First-principles data

HSE06 run on Ag3SnI2F6 (space group C2/m) finished: magnitude of the largest Ag magnetic moment within atomic spheres = 0.21 μ_B, magnitude of the largest I magnetic moment within atomic spheres = 0.17 μ_B
HSE06 run on cesium rubidium iridium oxide (Cs2Rb3IrO6) (space group C2/m) finished: magnitude of the largest Ir magnetic moment within atomic spheres = 0.80 μ_B, magnitude of the largest O magnetic moment within atomic spheres = 0.25 μ_B
HSE06 run on silver chloride (Ag2Cl13) (space group P-1) finished: magnitude of the largest Ag magnetic moment within atomic spheres = 0.18 μ_B, magnitude of the largest Cl magnetic moment within atomic spheres = 0.13 μ_B
HSE06 run on C10H20MnO12 (space group P-1) finished: magnitude of the largest Mn magnetic moment within atomic spheres = 4.29 μ_B
HSE06 run on BaMnO2At (space group Cmcm) finished: magnitude of the largest Mn magnetic moment within atomic spheres = 3.25 μ_B
HSE06 run on barium protactinium zirconium oxide (Ba2PaZrO6) (space group P4/mmm) finished: magnitude of the largest Pa magnetic moment within atomic spheres = 0.66 μ_B
HSE06 run on Yb2O2Se (ytterbium oxyselenide) (space group P-3m1) finished: magnitude of the largest Yb magnetic moment within atomic spheres = 0.98 μ_B; vs measured: ordered moment 1.6 μB (for Yb, 1.5 K)
HSE06 run on thallium niobium vanadium chloride (Tl2Nb6VCl18) (space group R-3) finished: magnitude of the largest V magnetic moment within atomic spheres = 2.56 μ_B
HSE06 run on TlSc2I6 (space group C2/m) finished: magnitude of the largest Sc magnetic moment within atomic spheres = 0.34 μ_B
HSE06 run on Rb2MoBrCl6 (space group P1) finished: magnitude of the largest Mo magnetic moment within atomic spheres = 1.12 μ_B, magnitude of the largest Br magnetic moment within atomic spheres = 0.34 μ_B, magnitude of the largest Cl magnetic moment within atomic spheres = 0.18 μ_B
HSE06 run on cesium potassium cadmium fluoride (Cs3KCd2F9) (space group P-3m1) finished: magnitude of the largest Cd magnetic moment within atomic spheres = 0.11 μ_B, magnitude of the largest F magnetic moment within atomic spheres = 0.11 μ_B
HSE06 run on lead indium chromium fluoride (PbInCrF6) (space group P-31c) finished: magnitude of the largest Cr magnetic moment within atomic spheres = 2.44 μ_B
HSE06 run on MnSc2TeO8 (space group Cmmm) finished: magnitude of the largest Mn magnetic moment within atomic spheres = 2.66 μ_B
HSE06 run on AlTa2O6 (space group P42/mnm) finished: magnitude of the largest Ta magnetic moment within atomic spheres = 0.19 μ_B
HSE06 run on copper magnesium iron oxide (Cu3MgFe4O12) (space group Im-3) finished: magnitude of the largest Fe magnetic moment within atomic spheres = 3.87 μ_B
HSE06 run on Li4Ag3SrF12 (space group Im-3) finished: magnitude of the largest Ag magnetic moment within atomic spheres = 0.62 μ_B
HSE06 run on Sr3LaMn2W2O12 (space group P1) finished: magnitude of the largest Mn magnetic moment within atomic spheres = 4.17 μ_B, magnitude of the largest W magnetic moment within atomic spheres = 0.38 μ_B
HSE06 run on barium fluoride (Ba2F5) (space group Ibam) finished: magnitude of the largest F magnetic moment within atomic spheres = 0.37 μ_B
HSE06 run on sodium zinc platinum oxide (Na3Zn2PtO6) (space group C2/m) finished: magnitude of the largest Pt magnetic moment within atomic spheres = 0.34 μ_B, magnitude of the largest O magnetic moment within atomic spheres = 0.11 μ_B
HSE06 run on thallium chromium molybdenum fluoride (TlCrMoF6) (space group C2/c) finished: magnitude of the largest Cr magnetic moment within atomic spheres = 3.18 μ_B, magnitude of the largest Mo magnetic moment within atomic spheres = 1.71 μ_B
HSE06 run on GeWF6 (space group R-3) finished: magnitude of the largest W magnetic moment within atomic spheres = 0.95 μ_B
HSE06 run on potassium mercury fluoride (K3HgF7) (space group Cm) finished: magnitude of the largest Hg magnetic moment within atomic spheres = 0.52 μ_B, magnitude of the largest F magnetic moment within atomic spheres = 0.34 μ_B
HSE06 run on Na2Ba6Mn2Ta2O17 (space group P-3m1) finished: magnitude of the largest Mn magnetic moment within atomic spheres = 1.55 μ_B
HSE06 run on MnV5(PO4)6 (space group P1) finished: magnitude of the largest Mn magnetic moment within atomic spheres = 4.10 μ_B, magnitude of the largest V magnetic moment within atomic spheres = 1.75 μ_B
HSE06 run on copper magnesium oxide (Cu6MgO8) (space group Fm-3m) finished: magnitude of the largest Cu magnetic moment within atomic spheres = 0.69 μ_B
HSE06 run on BaSrYCu4O8 (space group Amm2) finished: magnitude of the largest Cu magnetic moment within atomic spheres = 0.70 μ_B
HSE06 run on Ba2Mn2PO3F7 (space group P21/c) finished: magnitude of the largest Mn magnetic moment within atomic spheres = 4.21 μ_B
HSE06 run on manganese gallium tungsten oxide (MnGa2WO8) (space group Cmmm) finished: magnitude of the largest Mn magnetic moment within atomic spheres = 2.61 μ_B
HSE06 run on potassium copper titanium chloride (KCu2TiCl8) (space group P-1) finished: magnitude of the largest Cu magnetic moment within atomic spheres = 0.36 μ_B
HSE06 run on Ni8IrS8 (space group Fm-3m) finished: magnitude of the largest Ni magnetic moment within atomic spheres = 1.24 μ_B, magnitude of the largest S magnetic moment within atomic spheres = 0.25 μ_B, magnitude of the largest Ir magnetic moment within atomic spheres = 0.18 μ_B
HSE06 run on Ag3PtCl6F2 (space group C2/m) finished: magnitude of the largest Ag magnetic moment within atomic spheres = 0.37 μ_B, magnitude of the largest F magnetic moment within atomic spheres = 0.12 μ_B
HSE06 run on calcium cerium manganese oxide (Ca3CeMn4O12) (space group Pm) finished: magnitude of the largest Mn magnetic moment within atomic spheres = 3.12 μ_B